one-OH-one-H-per-dimer Si(100)-(2×1) with all OH on the same side of the row, etch step (*Si)2(*SiH)Si(OH) + HF(g) + H2O(g) → (*Si)2(*SiH)SiF + H2O(g) + H2O(g) (HF replacing OH, with H2O as the proton's relay), 1.18 nm² cell; ωB97M-V//r²SCAN+rVV10 with a CCSD(T) cluster correction (remark: r2SCAN+rVV10 missed its lab check on barriers; a higher saddle may lie on the way); intrinsic activation energy (relative to the adsorbed reactant): 0.91 eV; transition state energy with respect to the separated reactants: -0.43 eV; reverse reaction barrier with the products still adsorbed: 0.64 eV; max_(i<j) (E$_j$ − E$_i$) along the reaction path, including desorption: 1.03 eV
α-cristobalite SiO2(101) with 4.9 single silanols per nm², etch step (*CH2)(*O)2SiF + HF(g) + H2O(g) → (*O)2SiF2 + *CH3 + H2O(g) (HF breaking the Si-C back bond, with H2O as the proton's relay; CH2 in place of one of the site's O neighbours), 1.63 nm² cell; ωB97M-V//r²SCAN+rVV10 with a CCSD(T) cluster correction (remark: r2SCAN+rVV10 missed its lab check on barriers); intrinsic activation energy (relative to the adsorbed reactant): 2.46 eV; transition state energy with respect to the separated reactants: 1.32 eV; reverse reaction barrier with the products still adsorbed: 2.36 eV